Computed values

DFT-HSE06 run on Gd3FeAlS7 in P63 (remark: doubtful: the run may have ended in a false, metastable or unconverged electronic or spin state) finished: computed largest energy gap near the Fermi level = 2.900 eV, computed HOMO-LUMO gap = 2.900 eV
PBEsol+D3 run on ZnCdSn2O6 in R3, No. 146 finished: atomic volume = 12.0 Å^3/atom